am-InGaZnO$_{4}$, O atom (neighbours Ga at 1.89 Å (which has 4 O), Zn at 1.95 Å (4 O), In at 2.30 Å (6 O), In at 2.50 Å (5 O); 3.98 Å from the defect) at an O vacancy (charge +2; the missing O was bonded to 3 In and 1 Zn; nearest metals In at 2.1 Å, Zn at 2.2 Å, In at 2.4 Å, In at 2.9 Å and Ga at 3.0 Å), 1 eV broadening, energies calibrated against the measured ZnO peak; r2SCAN with half a core hole (remark: such values missed their lab check; a learned potential made the glass); O K-edge onset energy (σ = 0.25 Mb): 531.32 eV; E$_{centroid}$ (O K-edge XAS, 528–548 eV): 538.69 eV; position of the 1st of 3 absorption peaks at the O K edge: 533.0 eV; energy of the 2nd of 3 peaks in the O K-edge XANES: 538.0 eV; O K-edge absorption peak energy (3rd of 3 peaks): 540.3 eV